First-principles data

A neutral vanadium-on-Nb antisite defect (next to 12 Nb, 1 Pt and 1 V) in PtVNb₆ (space group #139) (32-atom cell) was studied in PBEsol, where its average DOS within approximately ±0.4 eV of the Fermi level equals 0.941 states/eV per atom. Within PBEsol, Zr2Ti3RuN6 (space group C2/m) is found to have an average DOS within approximately ±0.4 eV of the Fermi level of 0.593 states/eV per atom. Within r2SCAN+D3(BJ)-ATM, neutral V(Si) (site 2 of 3) in Mg₅Sr₂Si₃ (space group #99) (30-atom cell) is found to have an average DOS within approximately ±0.4 eV of the Fermi level of 0.245 states/eV per atom. Mo substituting for Ti in ScHfTi2Sb2 (space group I4mm) (1 in 10) was studied in r2SCAN, where its average DOS within approximately ±0.4 eV of the Fermi level equals 0.722 states/eV per atom. Neutral Ta(W) (6-fold site) in MoW₂TaAs₆ (space group #8) (30-atom cell) was studied in PBEsol, where its average DOS within approximately ±0.4 eV of the Fermi level equals 0.417 states/eV per atom. Zr(Al) in AlCo₂Si₂ (space group #164) (1 in 9) was studied in r2SCAN+rVV10, where its average DOS within approximately ±0.4 eV of the Fermi level equals 0.303 states/eV per atom. Within GFN1-xTB (tight binding), Hf(Ti) in NiAs-type TiSe (space group #194) (1 in 18) is found to have an average DOS within approximately ±0.4 eV of the Fermi level of 3.700 states/eV per atom. Within LDA, Zr3Co4Ge4 (space group C2/m) is found to have an average DOS within approximately ±0.4 eV of the Fermi level of 0.770 states/eV per atom. GeSiC (space group #1) was studied in r2SCAN, where its average DOS within approximately ±0.4 eV of the Fermi level equals 0.137 states/eV per atom. Ag(Au) in Al₃Au₂PtZr₂Hf (space group #38) (25% Ag) was studied in r2SCAN, where its average DOS within approximately ±0.4 eV of the Fermi level equals 0.392 states/eV per atom. Within HSE06, Ga₄Ni₃IrY₂ (space group #115) is found to have an average DOS within approximately ±0.4 eV of the Fermi level of 0.472 states/eV per atom. Li(Si) (site 2 of 3) in Nb₅Si₃ (space group #69) (1 in 12) was studied in r2SCAN, where its average DOS within approximately ±0.4 eV of the Fermi level equals 0.350 states/eV per atom. A neutral Zn-on-Sc antisite in MgSc2Zn (space group P4/mmm) (32-atom cell) was studied in HSE06, where its average DOS within approximately ±0.4 eV of the Fermi level equals 0.633 states/eV per atom. Within r2SCAN, neutral V(Y) in GaZnCuY₃Mg₃ (space group #143) (27-atom cell) is found to have an average DOS within approximately ±0.4 eV of the Fermi level of 0.724 states/eV per atom. Within PBEsol, AlGa₂N₂P (space group #5) (remark: doubtful: it relaxed to a cell whose proportions differ from the given one's by over 8%) is found to have an average DOS within approximately ±0.4 eV of the Fermi level of 0.074 states/eV per atom. Within r2SCAN, Mo substituting for Ta in TaWGe (space group P31m) (1 in 9) is found to have an average DOS within approximately ±0.4 eV of the Fermi level of 0.350 states/eV per atom.